{"compound": "NiB2O4", "space_group": "C2/c, #15", "system": "moments aligned ↑↑↓↓", "method": "PBE0-1/3", "magnetic moment [μ_B/atom]": 0.00}
{"compound": "EuPtAs2", "space_group": "Cmcm", "method": "PET-OMat-S (machine-learned potential)", "remark": "without LO-TO splitting", "highest optical phonon frequency at Γ [cm⁻¹]": 213}
{"compound": "Ti4Rh4Bi3As", "space_group": "P-43m", "method": "revTPSS", "formation energy [eV/atom]": -0.54}
{"compound": "Sc3Cu2Zn", "space_group": "P4/mmm, #123", "method": "SG4", "mean density of states in a window of roughly ±0.2 eV centred on EF [states/eV per atom]": 0.737}
{"compound": "Ba4TiRuO8", "space_group": "Cmmm", "system": "-1.5% uniaxial strain along [010]", "method": "HSE", "d_max from Ba to its first coordination shell [Å]": 2.859}
{"compound": "NaP3O8", "space_group": "C2/m, #12", "method": "LDA", "theoretical energy gap [eV]": 4.80}
{"compound": "Ba2Si3O8", "space_group": "P21, #4", "system": "(001) plane strained biaxially by +1.5%, remaining dimensions unchanged", "method": "GGA-PBEsol", "remark": "doubtful", "harmonic mean of the directional hole effective masses [mₑ]": 5.047}
{"compound": "TiPdAu", "space_group": "I4mm, #107", "method": "PBEsol+SOC", "mean density of states in a window of roughly ±0.2 eV centred on EF [states/eV per atom]": 0.516}
{"compound": "BaCaPb", "space_group": "Pnma", "method": "rSCAN", "theoretical min. direct gap [eV]": 0.463}
{"compound": "Ti2CrZn", "space_group": "P4/mmm", "method": "HSE", "mean atomic volume [Å³ per atom]": 14.7}
{"compound": "RhNiCu2Al4", "space_group": "Immm", "method": "r²SCAN", "mean density of states in a window of roughly ±0.4 eV centred on EF [states/eV per atom]": 0.288, "configurational energy (Amm2 ordering taken as zero) [meV per atom]": 3.601}
{"compound": "Y6Au4AlGa", "space_group": "Pmmm, #47", "method": "r2SCAN+D3(BJ)-ATM", "mean atomic volume [Å³ per atom]": 22.8}
{"compound": "MnAl", "space_group": "Pm-3m", "system": "spins tetrahedral", "method": "GGA-PBEsol", "mean density of states in a window of roughly ±0.4 eV centred on EF [states/eV per atom]": 0.911, "largest local magnetic moment (spin contribution) [μB]": 2.013, "E − E(FM start) [meV per Mn atom]": 79.21, "measured": "MnAl (τ, P4/mmm): ordered moment 1.94 μB (for Mn)"}
{"compound": "CaY2Pt3", "space_group": "P4/mmm, #123", "method": "vdW-DF2", "mean density of states in a window of roughly ±0.2 eV centred on EF [states/eV per atom]": 0.476}
{"compound": "Fe3SnCd2", "space_group": "P4/mmm", "method": "LDA", "remark": "doubtful: it relaxed to a cell whose proportions differ from the given one's by over 8%", "mean density of states in a window of roughly ±0.2 eV centred on EF [states/eV per atom]": 1.295, "spin polarisation of the electronic states near the Fermi level [%]": -56.75, "elastic constant C11 [GPa]": 119.4, "elastic constant C12 [GPa]": 116.3, "elastic constant C13 [GPa]": 117.7, "elastic constant C33 [GPa]": 109.3}
{"compound": "LaPdCuZn", "space_group": "R3m", "method": "mBEEF", "remark": "doubtful: it includes the strain energy of another functional's geometry", "formation energy [eV/atom]": -0.55}
{"compound": "Li2MgNi3H9", "space_group": "P-3m1", "system": "-3% biaxial strain in the (0001) plane", "method": "TM", "mean density of states in a window of roughly ±0.4 eV centred on EF [states/eV per atom]": 0.136}
{"compound": "ZnGa2O4 spinel", "system": "-0.8% uniaxial deformation along [001]", "method": "HSE", "mean atomic volume [Å³ per atom]": 10.4}
{"compound": "Cd5Mg2STe6", "space_group": "Cm", "method": "r²SCAN", "electron effective mass m* [mₑ]": 0.14}
{"compound": "SrLaRu2Si2", "space_group": "P4mm", "method": "AM05+SOC", "theoretical energy gap [eV]": 0.00}
{"compound": "Ag4Cl2IBr", "space_group": "Ama2, #40", "method": "r²SCAN", "electron effective mass m* [mₑ]": 0.27}
{"compound": "CuRuAl2", "space_group": "P4/mmm", "method": "GGA-PBEsol", "formation energy [eV/atom]": -0.45}
{"compound": "BaCr3O4", "space_group": "Cmmm, #65", "method": "PET-OMat-S (machine-learned potential)", "remark": "not the ground state; without LO-TO splitting", "highest optical phonon frequency at Γ [cm⁻¹]": 609}
{"compound": "Sn2V2STe7", "space_group": "P3m1, #156", "method": "r2SCAN+D3(BJ)", "mean atomic volume [Å³ per atom]": 27.3}